{"compound": "amorphous In-Ga-Zn oxide (In:Ga:Zn = 4:2:3)", "system": "O atom (bonded to 1 In, 2 Ga and 1 Zn at 1.91 to 2.31 Å), defect-free, quenched sample 3", "method": "r²SCAN", "remark": "such values missed their lab check; a learned potential made the glass; the sign means little, as η is near 1", "¹⁷O quadrupolar coupling constant C_Q [MHz]": 2.10, "quadrupolar asymmetry": 0.91}